Ga7P3As2Sb2 (space group R3m), +2.4% shear deformation between [11-20] and [0001] | HSE06 | calculated band gap 0.31 eV
SrTe3 (space group P4/mbm) | GW (G₀W₀@HSE06) (remark: doubtful: the cell's symmetry or starting geometry may have kept it from a lower structure) | calculated band gap 1.49 eV
InZn3ScO6 (space group R3m), cell parameters taken from ScZn3GaO6 | HSE06 | calculated band gap 2.15 eV
Zn4CoMn (space group P4/mmm), -3% axial strain along [100] at fixed cross-section | r²SCAN | calculated band gap 0.00 eV
Zn5STe4 (space group I-4m2) | r²SCAN50 | calculated band gap 4.48 eV
Ga2In3P4Sb (space group R3m), +1.6% biaxial strain parallel to (0001) | HSE06 | calculated band gap 0.00 eV
LaScGa2 (space group P4/mmm), +0.5% uniaxial strain along [001] | HSE06 | calculated band gap 0.00 eV
Al4C2SSe (space group I-4), +1.8% shear strain between [100] and [001] | DD-PBE0 | calculated band gap 2.38 eV
orthorhombic BaGeO3 | DD-RSH-CAM | calculated band gap 7.64 eV
Ga2Rh2Y (space group Fmmm) | HSE06 | calculated band gap 0.00 eV
TiNaKF6 (space group P312) | DD-PBE0 | calculated band gap 11.37 eV
Zr4Ge2CN (space group P-3m1) | r²SCAN | calculated band gap 0.00 eV
VRbN2 (space group Fd-3m) | N12-SX | calculated band gap 1.34 eV
Li2TaBiO6 (space group R3), +0.5% biaxial strain in the (0001) plane | M06-HF | calculated band gap 9.26 eV
BaSr3Mg2As4 (space group Cm) | mBEEF | calculated band gap 1.70 eV
Cd2ZnS3 (space group P63mc) | WC | calculated band gap 1.11 eV
Pt2YLa (space group Amm2), +1.6% biaxial strain parallel to (001) | MS-B86bl | calculated band gap 0.00 eV
Zn2KRbF6 (space group Fm-3m) | DD-RSH-CAM | calculated band gap 10.38 eV
C15 Cr2Ta, +0.75% biaxial strain parallel to (111) | HSE06 | calculated band gap 0.00 eV
SnSi7 (space group P3m1), +3.6% biaxial strain parallel to (0001) | LDA | calculated band gap 0.00 eV
BeZnAt4 (space group C2) | DD-RSH-CAM | calculated band gap 4.22 eV
N2Se3O (space group Cc) | HISS+SOC | calculated band gap 2.48 eV
AuRbO2 (space group Cmcm) | DD-r²SCANH | calculated band gap 4.55 eV
Ga2AsPS6Se2 (space group P1) | WC | calculated band gap 1.45 eV